Simulation summary

We ran r²SCAN+U+rVV10 on triclinic Na2Fe3O6 [P-1, triclinic] and found that its maximum atomic magnetic moment μ_max is 3.96 μB, its saturation magnetic polarisation Js is 0.00 T and its energy by which FM order is favored over the best competing order is -33.3 meV per magnetic atom.

When trigonal Ni2VRe2SbO14 [P3, trigonal] is calculated with r²SCAN+U+rVV10 (remark: the magnetic order is undecided), the maximum atomic magnetic moment μ_max is 1.71 μB, the saturation magnetic polarisation Js is 0.00 T and the energy by which FM order is favored over the best competing order is 0.0 meV per magnetic atom.